Calculated properties

## MgIrZn, (110) slab, around 9 angstroms thick, outermost magnesium swapped out for cadmium
HSE06 hybrid DFT results
electronic density of states near the Fermi level (within about 0.2 eV): 0.326 states/eV per atom

## Si7C3 (Cm, #8), bismuth atom occupying a silicon lattice site (site 4 of 7), substituted fraction x = 1/21
PET-OMAD-S (machine-learned potential) results
substitutional energy: 2.19 eV